First-principles data

Rh(111) with one top-layer Rh atom replaced by Si by RPBE on rescaled rev-vdW-DF2 geometries (remark: the same calculation in rev-vdW-DF2 missed its lab check on pure metals) → substitution energy (Si taken from solid Si, Rh returned to solid Rh) -1.72 eV, segregation energy (from the like site 4.3 Å deep, negative if this site is favored) -0.57 eV